Task: estimate the r2SCAN result for the (112̄0) surface plane of Ag₃Pt (R3̄m) (t_film = 7.0 Å).
Answer: theoretical band gap 0.00 eV

Task: estimate the r2SCAN result for the (110) surface plane of Au₈Ir (I4/mmm) (t_film = 12.2 Å).
Answer: theoretical band gap 0.00 eV

Task: estimate the HSE06 result for the (112̄0) surface plane of Be₂MgS₅Zn₂ (R3m) (t_film = 5.5 Å).
Answer: theoretical band gap 3.63 eV

Q: What does HISS give for the (010) surface plane of ordered Cd₀.₈Hg₀.₂S₀.₈Se₀.₂ (Cm) (t_film = 8.3 Å)?
A: The theoretical band gap is 2.67 eV.